First-principles data

Crystal & Space group & Theory & Result \\
\hline
BaCa4Cu2N4 & P4/ncc & the study of doping limits (r²SCAN, against HSE06's band edges) & n-type doping limit below the conduction-band bottom -0.64 eV; p-type doping limit above the valence-band top 0.08 eV \\
RbMgSb & P63/mmc & the study of doping limits (r²SCAN, against HSE06's band edges) & n-type doping limit below the conduction-band bottom -0.60 eV \\
Hg6Si2O7 & C2/m & the study of doping limits (r²SCAN+rVV10, against HSE06's band edges) & n-type doping limit below the conduction-band bottom 0.06 eV \\
CsCdZn3Ga3Al2Te3Se9 & P1 & the study of doping limits (r²SCAN+rVV10, against HSE06's band edges) & n-type doping limit below the conduction-band bottom 1.02 eV; p-type doping limit above the valence-band top 1.04 eV; lower doping limit 1.02 eV \\
K2TaNbO6 & Amm2 & the study of doping limits (r²SCAN, against HSE06's band edges) & n-type doping limit below the conduction-band bottom -0.97 eV \\
Na3CuMgMo3O12 & Ia-3 & the study of doping limits (r²SCAN, against HSE06's band edges) & n-type doping limit below the conduction-band bottom 1.71 eV \\
LiY8Cu3P4O8 & P-3m1 & the study of doping limits (r²SCAN, against HSE06's band edges) & n-type doping limit below the conduction-band bottom 1.45 eV; p-type doping limit above the valence-band top -1.03 eV \\
AgCu2PSe4 & I-4 & the study of doping limits (r²SCAN, against HSE06's band edges) & n-type doping limit below the conduction-band bottom 0.66 eV \\
Pt2Se3S & P-3m1 & the study of doping limits (r²SCAN+rVV10, against HSE06's band edges) & n-type doping limit below the conduction-band bottom -0.56 eV \\
Rb2Ga2Se3 & C2/m & the study of doping limits (r²SCAN+rVV10, against HSE06's band edges) & n-type doping limit below the conduction-band bottom 0.52 eV; p-type doping limit above the valence-band top -0.21 eV \\
m-hafnium dioxide & - & the study of doping limits (r²SCAN, against HSE06's band edges) & n-type doping limit below the conduction-band bottom -0.11 eV; p-type doping limit above the valence-band top 0.92 eV \\
B4As3P & I-42m & the study of doping limits (r²SCAN, against HSE06's band edges) & n-type doping limit below the conduction-band bottom -0.28 eV; p-type doping limit above the valence-band top -0.97 eV \\